Computed values

According to optB88-vdW, rhombohedral YScIn2N4 [R-3m, #166] (remark: doubtful) has an effective mass of electrons of 0.21 m0.
At the r²SCAN level, rhombohedral ordered Ga0.2Al0.8As [R3m, #160] (remark: doubtful) shows an effective mass of electrons of 0.33 m0.
At the DFT-LDA level, orthorhombic GaAlBAs3 [C222_1, #20] shows an effective mass of electrons of 0.30 m0.
At the r²SCAN level, AgInCl3Br [P1] shows an effective mass of electrons of 0.50 m0.